Calculated properties

crystal; space group; method; result
Mo3Fe3C; Fd-3m, No. 227; r²SCAN; "maximum local moment m_max 2.78 Bohr magnetons; magnetization 1.01 T; modulus of the electron spin polarization P(EF) 15 %; energy of the lowest non-ferromagnetic order relative to the ferromagnetic state 80 meV per magnetic atom"
LiB (lithium monoboride); P6_3/mmc, No. 194; r²SCAN; theoretical band-gap energy 0.00 eV
Na2Ga2S3; C2/m; HSE; "theoretical direct gap Eg^dir 2.93 eV; theoretical E_gap with SO coupling 2.93 eV"
As14Te13S8; R-3, No. 148; r²SCAN+rVV10; net magnetic moment μ 0.00 μB per atom